Hf2SbSe6 (C2/m) by r2SCAN+rVV10 => mean Bader basin volume (Hf) 13.1 Å³, mean Bader basin volume (Sb) 19.3 Å³, mean Bader basin volume (Se) 31.9 Å³
Zr2PS (R3m) by r2SCAN => mean Bader basin volume (Zr) 14.3 Å³, mean Bader basin volume (P) 22.1 Å³, mean Bader basin volume (S) 22.9 Å³
Sc2Zr3Si4 (P21/c) by r2SCAN => mean Bader basin volume (Sc) 12.4 Å³, mean Bader basin volume (Zr) 15.5 Å³, mean Bader basin volume (Si) 24.9 Å³
Ag3Zn2Al (P4/mmm) by r2SCAN => mean Bader basin volume (Ag) 19.1 Å³, mean Bader basin volume (Zn) 13.1 Å³, mean Bader basin volume (Al) 10.4 Å³
PbFeBr5 (C2/c) by r2SCAN+U+rVV10 => mean Bader basin volume (Pb) 25.6 Å³, mean Bader basin volume (Fe) 12.6 Å³, mean Bader basin volume (Br) 41.4 Å³
HfTa5Mo6 (Immm) by r2SCAN => mean Bader basin volume (Hf) 13.8 Å³, mean Bader basin volume (Ta) 15.8 Å³, mean Bader basin volume (Mo) 18.3 Å³
Cu6GeNbS8 (P63mc) by r2SCAN => mean Bader basin volume (Cu) 13.6 Å³, mean Bader basin volume (Ge) 13.6 Å³, mean Bader basin volume (Nb) 12.5 Å³, mean Bader basin volume (S) 24.4 Å³
MnCrO4 (P2/c) by r2SCAN+U => mean Bader basin volume (Mn) 6.7 Å³, mean Bader basin volume (Cr) 6.7 Å³, mean Bader basin volume (O) 10.6 Å³
Li2Ni(CO3)2 (P21/c) by r2SCAN+U => mean Bader basin volume (Li) 3.3 Å³, mean Bader basin volume (Ni) 9.6 Å³, mean Bader basin volume (C) 2.8 Å³, mean Bader basin volume (O) 14.7 Å³
TaW3 (Cm) by r2SCAN => mean Bader basin volume (Ta) 14.4 Å³, mean Bader basin volume (W) 17.0 Å³
C11H8Br3HgN3O (C2/m) by r2SCAN+rVV10 => mean Bader basin volume (Hg) 24.3 Å³, mean Bader basin volume (C) 9.3 Å³, mean Bader basin volume (O) 17.5 Å³, mean Bader basin volume (N) 13.8 Å³, mean Bader basin volume (H) 6.2 Å³, mean Bader basin volume (Br) 37.7 Å³
CuPt4S8 (R-3m) by r2SCAN => mean Bader basin volume (Cu) 12.1 Å³, mean Bader basin volume (Pt) 16.0 Å³, mean Bader basin volume (S) 21.5 Å³
RbYMnSe3 (Cmcm) by r2SCAN+rVV10 => mean Bader basin volume (Rb) 28.3 Å³, mean Bader basin volume (Y) 15.1 Å³, mean Bader basin volume (Mn) 14.2 Å³, mean Bader basin volume (Se) 37.9 Å³
TlPb2Br5 (I4/mcm) by r2SCAN+rVV10 => mean Bader basin volume (Tl) 30.3 Å³, mean Bader basin volume (Pb) 23.7 Å³, mean Bader basin volume (Br) 33.5 Å³
C4H14CdCl4N2 (P21/c) by r2SCAN+rVV10 => mean Bader basin volume (N) 12.7 Å³, mean Bader basin volume (H) 4.7 Å³, mean Bader basin volume (Cd) 15.9 Å³, mean Bader basin volume (C) 8.1 Å³, mean Bader basin volume (Cl) 30.7 Å³
Lu3Mg2CrS8 (R-3m) by r2SCAN => mean Bader basin volume (Lu) 13.5 Å³, mean Bader basin volume (Mg) 6.7 Å³, mean Bader basin volume (Cr) 10.4 Å³, mean Bader basin volume (S) 31.0 Å³
Rb2NbCl6 (Fm-3m) by r2SCAN+rVV10 => mean Bader basin volume (Rb) 27.0 Å³, mean Bader basin volume (Nb) 11.9 Å³, mean Bader basin volume (Cl) 30.0 Å³
RuTeSe (P21/c) by r2SCAN => mean Bader basin volume (Ru) 16.7 Å³, mean Bader basin volume (Te) 24.1 Å³, mean Bader basin volume (Se) 21.4 Å³
Mg2Zn2Al3 (C2/m) by r2SCAN => mean Bader basin volume (Mg) 6.8 Å³, mean Bader basin volume (Zn) 27.0 Å³, mean Bader basin volume (Al) 18.7 Å³
BaGa2Al (Pnma) by r2SCAN => mean Bader basin volume (Ba) 27.5 Å³, mean Bader basin volume (Ga) 27.2 Å³, mean Bader basin volume (Al) 17.7 Å³
Bi4Pd6O19 (I23) by r2SCAN => mean Bader basin volume (Bi) 17.1 Å³, mean Bader basin volume (Pd) 10.3 Å³, mean Bader basin volume (O) 11.6 Å³
Cu5ScS4 (Immm) by r2SCAN => mean Bader basin volume (Cu) 12.9 Å³, mean Bader basin volume (Sc) 10.2 Å³, mean Bader basin volume (S) 20.7 Å³
Na3PdRh3O8 (R-3m) by r2SCAN => mean Bader basin volume (Na) 7.8 Å³, mean Bader basin volume (Pd) 11.4 Å³, mean Bader basin volume (Rh) 12.4 Å³, mean Bader basin volume (O) 12.4 Å³
Ra2ThO4 (Pbam) by r2SCAN => mean Bader basin volume (Ra) 28.1 Å³, mean Bader basin volume (Th) 19.2 Å³, mean Bader basin volume (O) 17.0 Å³
Tl2MgO4 (Imma) by r2SCAN => mean Bader basin volume (Tl) 17.3 Å³, mean Bader basin volume (Mg) 4.8 Å³, mean Bader basin volume (O) 14.1 Å³
Sc4CN (P2/m) by r2SCAN => mean Bader basin volume (Sc) 16.3 Å³, mean Bader basin volume (C) 18.8 Å³, mean Bader basin volume (N) 15.4 Å³
Cd2(SeO3)F2 (Pnma) by r2SCAN => mean Bader basin volume (Cd) 14.7 Å³, mean Bader basin volume (Se) 16.4 Å³, mean Bader basin volume (O) 15.1 Å³, mean Bader basin volume (F) 14.6 Å³
NaLiZnP2O7 (C2221) by r2SCAN => mean Bader basin volume (Na) 9.5 Å³, mean Bader basin volume (Li) 3.0 Å³, mean Bader basin volume (Zn) 10.5 Å³, mean Bader basin volume (P) 2.9 Å³, mean Bader basin volume (O) 16.8 Å³
La2MnTiO6 (P21/c) by r2SCAN+U => mean Bader basin volume (La) 17.8 Å³, mean Bader basin volume (Mn) 9.2 Å³, mean Bader basin volume (Ti) 6.7 Å³, mean Bader basin volume (O) 12.7 Å³
Cs3Ca2I2Br5 (I4/mmm) by r2SCAN+rVV10 => mean Bader basin volume (Cs) 40.8 Å³, mean Bader basin volume (Ca) 13.4 Å³, mean Bader basin volume (I) 60.7 Å³, mean Bader basin volume (Br) 40.6 Å³
Rh4Zn2GaGe (P4/mmm) by r2SCAN => mean Bader basin volume (Rh) 15.9 Å³, mean Bader basin volume (Zn) 10.1 Å³, mean Bader basin volume (Ga) 11.0 Å³, mean Bader basin volume (Ge) 12.2 Å³
Cs2AcPuO6 (Fm-3m) by r2SCAN+U => mean Bader basin volume (Cs) 30.3 Å³, mean Bader basin volume (Ac) 21.9 Å³, mean Bader basin volume (Pu) 13.0 Å³, mean Bader basin volume (O) 15.1 Å³